Formula, Symmetry, Case, Theory, Result
beta-Nb2C, P-31m, "Ce substituting for Nb, 1 in 18", DFT-PBEsol, DOS within ~0.4 eV of EF 0.619 states/eV per atom
RhCu2Al3, P-3m1, "neutral vacant aluminum site (8-fold site), 36-atom supercell, referenced to the pure elements", PET-OMat-S (machine-learned potential), defect formation energy 1.7 eV
Nb14PtSn, Cmmm, "neutral vacant niobium site (site 3 of 6), 32 atoms/cell", HSEsol, DOS within ~0.4 eV of EF 0.833 states/eV per atom
RuIrNi2Al4, R-3m, "platinum incorporated on the iridium sublattice, 1-in-4 replacement", DFT-PBEsol, substitutional energy -0.1 eV